Computed values

crystal, space group, method, result
Sc4PdCu2Zn, "R-3m, rhombohedral", DFT (r2SCAN), imaginary part of the interband dielectric function at 0.5 eV 95; imaginary part of the interband dielectric function at 0.75 eV 33; imaginary part of the interband dielectric function at 1 eV 16; imaginary part of the interband dielectric function at 1.25 eV 9.4; imaginary part of the interband dielectric function at 1.5 eV 9.0; imaginary part of the interband dielectric function at 2 eV 7.6
Mg16GaAl12, I-43m, DFT (r2SCAN), imaginary part of the interband dielectric function at 3 eV 6.6; imaginary part of the interband dielectric function at 5 eV 1.2